DFT results

RPBE on r²SCAN geometries run on Al on W's site in amorphous WN, mean over sites (remark: not checked against measurements; a learned potential made the glass; only 2 sites gave a value; sites were chosen for an easy hop of the host's atom) finished: ΔE‡ for the hop into a neighboring W vacancy = 0.38 eV
RPBE on r²SCAN geometries run on Ag on W's site in amorphous W36Si14N50, mean over sites (remark: not checked against measurements; a learned potential made the glass; some hops end in hardly any well; the glass settled further at some sites; sites were chosen for an easy hop of the host's atom) finished: ΔE‡ for the hop into a neighboring W vacancy = 0.44 eV
RPBE on r²SCAN geometries run on Sn on W's site in amorphous W2C, mean over sites (remark: not checked against measurements; a learned potential made the glass; only 1 site gave a value; sites were chosen for an easy hop of the host's atom) finished: ΔE‡ for the hop into a neighboring W vacancy = 0.68 eV, activation energy offset from tungsten self-diffusion by vacancy hopping (migration energy difference minus vacancy binding energy) = 0.20 eV
r²SCAN run on Ir on W's site in amorphous WN, mean over sites (remark: not checked against measurements; a learned potential made the glass; sites were chosen for an easy hop of the host's atom) finished: ΔE‡ for the hop into a neighboring W vacancy = 0.99 eV